Simulation summary

KNi2Se3 [R-3m]
functional: DFT (r2SCAN)
Vzz(K): -1.17 ×10²¹ V/m²
EFG asymmetry parameter η at the K site: 0.00
K NQCC (absolute value): 1.71 MHz
highest NQR transition frequency for K: 0.854 MHz
Vzz(Se): -7.57 ×10²¹ V/m²
EFG asymmetry parameter η at the Se site: 0.54

Ca2HgPb [Fm-3m]
functional: DFT (r2SCAN)
E_hull: 0.0 meV per atom
cohesive energy: 2.57 eV atom⁻¹
ρ_calc: 7.11 g cm⁻³
spin-orbit-corrected formation energy per atom: -0.741 eV atom⁻¹